crystal; symmetry; case; theory; remark; result
As4O7; P-1, triclinic; -; r2SCAN+D3(BJ); without LO-TO splitting; maximum zone-center phonon frequency (no LO-TO splitting) 845 cm⁻¹
Li3PTeSe3; Cm, monoclinic; +1.5% biaxial strain in the (100) plane, other dimensions held; rev-vdW-DF2; -; computed E_g 1.55 eV